{"formula": "TlInTiF6", "sg": "Cm, monoclinic", "case": "neutral F vacancy (site 1 of 4), supercell size: 36 atoms, reference: pure elements", "xc": "HSE06", "remark": "doubtful: it includes the strain energy of another functional's geometry", "defect formation enthalpy ΔHf [eV]": 4.67}